Calculated properties

HSE run on interstitial O near the interface of orthorhombic HfO2(100) on amorphous SiO2, 0.5 Å into the amorphous SiO2 from interface 1, bonded to 1 Hf + 1 O at charge +1, bonded to 1 Hf + 1 Si at charge -2 (remark: one site in one model; shallow levels aren't counted) finished: lowest-formation-energy charge state at the VBM of orthorhombic HfO2 = 1 e, stable charge state (EF at CBM of orthorhombic HfO2) = -2 e
TASK run on hydrogen interstitial near the interface between orthorhombic HfO2(100) and amorphous Al2O3, on the a-Al2O3 side, 3.6 Å from interface 1, bonds: 1 O at charge +1, 2 Al at charge -1 (remark: one site in one model; shallow levels aren't counted; includes a wider rearrangement of the stack) finished: lowest-formation-energy charge state at the VBM of orthorhombic HfO2 = 1 e, stable charge state (EF at CBM of orthorhombic HfO2) = -1 e